Crystal & Case & Functional & Mixing energy relative to isostructural HfTaSe$_{4}$ and ZrTaSe$_{4}$ sheets [meV/atom] \\
\hline
ordered Hf$_{0.5}$Zr$_{0.5}$TaSe$_{4}$ & two-dimensional structure & PET-MAD-S 1.6 (machine-learned potential) & -0.514 \\